At the LDA level, FeCo₂ (P3̄m1) shows a density of states N(E) averaged over approximately E_F ± 0.2 eV of 1.583 states/eV per atom, an average v_F of 2.415 10⁵ m/s, a spin polarization near E_F of -15.27 % and a largest local magnetic moment (spin contribution) of 1.919 Bohr magnetons.
According to PBE, Ni₆CuIn₂Au₃ (Pmm2) (remark: doubtful: it includes the strain energy of another functional's geometry) has a ΔH_mix relative to Ni₆CuIn₅ (Pmm2) and Ni₆CuAu₅ (Pmm2) of -31.59 meV/atom.